Calculated properties

Task: estimate the one-shot HSE06 on r²SCAN+rVV10 orbitals and geometries result for a free-standing (011) slab of polar orthorhombic (Pca21) ZrO2 with 5 cation layers (bulk polarization along c, pristine surfaces) (remark: not checked against measurements; it may have no barrier to the lower form; only metastable; the k-mesh can miss a band edge).
Answer: bulk-referenced electron affinity (positive polarization face) 0.68 eV and electron affinity from the bulk CBM at the negative polar surface 2.00 eV